Calculated properties

According to LDA, ZrSnMg2S2O4 (I4/m) has a density of 4.349 g/cm³, a mean distance to the nearest neighbour of 2.241 Å, a lattice constant a of 5.400 Å, a lattice constant c of 10.12 Å and a mean distance from the Mg site to its 8 nearest neighbours of 2.775 Å. At the PBE level, VPd4Si (Pmmn) (remark: not the ground state) shows a density of 9.509 g/cm³, a mean distance to the nearest neighbour of 2.521 Å, a lattice constant a of 4.306 Å, a lattice constant b of 5.482 Å, a lattice constant c of 7.468 Å and a mean distance from the V site to its 11 nearest neighbours of 2.727 Å. At the PBE level, ordered Cs0.25K0.75Cl (R-3m) ([11-20] axis strained uniaxially by -1.6%) shows a volume of 35.0 Å³ per atom. At the MACE-MPA-0 (machine-learned potential) level, hexagonal diamond (C) shows a shear modulus (Hill average) of 427.4 GPa, a Young's modulus (Hill average) of 953.2 GPa, an elastic constant C11 of 1070 GPa, an elastic constant C12 of 177.0 GPa, an elastic constant C13 of 1.77 GPa and an elastic constant C33 of 1216 GPa. In experiments on C (cubic, Fd-3m), the shear modulus is 532.23 GPa (298 K). In experiments on C (diamond, Fd-3m), the Young's modulus is 1000 GPa.